First-principles data

With r2SCAN meta-GGA, we obtain for interstitial Ru in amorphous MgAl2O4 (charge +3 e, most stable site in each amorphous cell, cell-averaged) (remark: this method missed its lab check; a learned potential made the glass) a nearest-neighbour distance from Ru of 1.97 Å.